Simulation summary

harmonic transition-state theory on r²SCAN+rVV10//rev-vdW-DF2 gives the reaction Ir(EtCp)(chd)* → Ir(EtCp)* + chd* on Ir(211) precovered with 7.7 NH per nm² (1.82 nm² cell, chd: 1,3-cyclohexadiene) (remark: the same calculation in rev-vdW-DF2 missed its lab check on clean surfaces' barriers; an adsorbate's ring lies on the surface, and has nearly left its metal; the barrier may be too high, as the path starts above the reactants' lowest state; may be too fast, as any rise to the separated fragments isn't counted) a log10(kf/s⁻¹) at 200 °C of 0.7, a log10(kf/s⁻¹) at 300 °C of 2.8 and a log10(kf/s⁻¹) at 400 °C of 4.4.
r²SCAN+rVV10 predicts that a single Rh adatom on the Al(100) surface (remark: this method missed its lab check on barriers; the adatom is metastable, as it's lower once it enters or rearranges the surface; it may sink or react before it hops; the adatom is partly embedded, or the surface buckles under it) has an Ea for hopping along the fast-diffusion direction of 0.313 eV.
r2SCAN gives a V_N–Cl complex near the Al2SiO5/GaN(0001) interface (1.5 Å from the Al2SiO5/Ga-face GaN(0001) interface (interface 1), on the GaN side) (remark: one site in one model; the defect moves or rebonds away from this site; not checked against measurements) a Cl binding energy Eb (free-atom reference, positive if bound, EF at the GaN CBM) of 1.29 eV.
HSE06-D3(BJ)//r²SCAN+rVV10 predicts that the etch reaction PdCl2(s) + HNMe2(g) → PdCl(NMe2)(g) + HCl(g) of PdCl2(s) (Pnnm) (remark: only r2SCAN+rVV10 has a lab check's verdict; another spin state is close in energy) has a total reaction energy per atom removed of 3.05 eV.
HSE06 on r²SCAN geometries gives cobalt diffusing interstitially in hafnium diboride (HfB2) (P6/mmm) (remark: not checked against measurements; a hybrid on so coarse a k-mesh is unreliable in a metal) an Em in the (001) plane of 1.86 eV.
r2SCAN gives scandium diffusion by exchange with a vacancy in RuTi intermetallic (Pm-3m) (initial Sc substitution on the Ru sublattice with an Ru vacancy, most stable pair places Sc on a Ti site, chemical-potential bounds set by the pure elements or zero vacancy formation energy, no other compounds considered) (remark: this method missed its lab check; a structure wasn't relaxed in its final electronic state; may not be converged with the cell's size; an upper bound; diffusion in real samples may be far faster) an activation energy for diffusion including vacancy formation in the ruthenium-rich limit of 6.61 eV and an activation energy for diffusion including vacancy formation in the titanium-rich limit of 4.92 eV.
PBEsol on HSE06 geometries predicts that a complex of magnesium substituting for hafnium and zirconium substituting for hafnium in monoclinic hafnium dioxide (P21/c) (charge -1, spin 1/2, about C1 symmetry, nucleus: Mg with 6 O at 2.02 to 2.24 Å, part of the defect, 2.17 Å from the atom with the most spin) (remark: this charge is never the stable one; the isotropic part lacks core polarization) has an isotropic HFCC of magnesium-25 of 1.94 MHz and an anisotropic ²⁵Mg hyperfine coupling constant b (A∥ = a + 2b) of -0.16 MHz.
PBEsol predicts that Ti on W's site at the ⟨100⟩ edge dislocation in W (Im-3m) (Burgers vector ⟨100⟩, line along ⟨011⟩, glide plane (011), one defect per 8.9 Å of line) has a nearest-neighbor distance of Ti at the dislocation core of 2.53 Å, a Löwdin charge on Ti at the dislocation core of 0.37 e, a separation between the most favourable binding site and the centre of the dislocation core of 1.7 Å and a Voronoi excess volume of its most favourable core site before segregation of 24.5 %.